Computed values

## Ge1 O2 Sn1 [P4/nmm], uniaxial [100] strain of -1%
r2SCAN+rVV10 results
volume: 15 Å³/atom